* vacancy on the C sublattice near the nitrided SiO2/4H-SiC interface on the polar faces, 3.2 Å into the 4H-SiC from interface 2, the C face, (000-1), of 4H-SiC against nitrided SiO2, at a site bonded to 4 Si: HSE06 hybrid DFT (remark: one site in one model; includes a wider rearrangement of the stack; the carrier is trapped on other atoms nearby; involves a charge that breaks a bond of the interface's own; this method missed its lab check) optical charge-transition level from charge +1 to 0, relative to the 4H-SiC VBM 1.95 eV, reorganisation energy released in charge state 0 after vertical charge transition from +1 0.68 eV, optical charge-transition level from charge 0 to +1, relative to the 4H-SiC VBM 0.62 eV, reorganisation energy released in charge state +1 after vertical charge transition from 0 0.65 eV, mass-weighted distortion ΔQ (+1/0) 1.9 amu^½ Å